Calculated properties

Calculations on SiGe (R$\bar{3}$m, rhombohedral) (biaxially strained by +1.5% in the (0001) plane) with PBEsol on HSE06 bands with spin–orbit coupling (remark: doubtful) yield a spherically averaged electron mobility μ$_{n}$ (300 K) of 936.1 cm2/V·s, an average in-plane electron mobility at 300 K (strain plane) of 1099 cm2/V·s, a μ$_{e}$ at 300 K (⊥ strained plane) of 610.4 cm2/V·s, a directionally averaged hole mobility at 300 K of 1626 cm2/V·s, a μ$_{p}$ (∥ strained plane, avg., 300 K) of 1145 cm2/V·s and an out-of-plane hole mobility at 300 K (normal to the strain plane) of 2589 cm2/V·s.
Calculations on AlGa$_{2}$BN$_{4}$ (P$\bar{4}$2m, tetragonal) ([100]–[001] shear strain: +2.25%) with PBEsol on HSE06 bands with spin–orbit coupling yield a spherically averaged electron mobility μ$_{n}$ (300 K) of 775.0 cm2/V·s and a directionally averaged hole mobility at 300 K of 79.40 cm2/V·s.